{"formula": "Ag2HP3O9", "sg": "P-1, No. 2", "xc": "r2SCAN meta-GGA", "average Bader charge of Ag [e]": 0.76, "average Bader charge of H [e]": 0.68, "average Bader charge of P [e]": 3.86, "average Bader charge of O [e]": -1.53}
{"formula": "Fr2RbBr3", "sg": "P-3m1, No. 164", "xc": "r2SCAN+rVV10", "average Bader charge of Fr [e]": 0.84, "average Bader charge of Rb [e]": 0.84, "average Bader charge of Br [e]": -0.84}
{"formula": "La4SiBiSe2", "sg": "P2/m, No. 10", "xc": "r2SCAN+rVV10", "average Bader charge of La [e]": 1.58, "average Bader charge of Si [e]": -1.91, "average Bader charge of Bi [e]": -1.56, "average Bader charge of Se [e]": -1.42}
{"formula": "Zr6SnSb", "sg": "Amm2", "xc": "r2SCAN meta-GGA", "average Bader charge of Zr [e]": 0.55, "average Bader charge of Sn [e]": -1.62, "average Bader charge of Sb [e]": -1.67}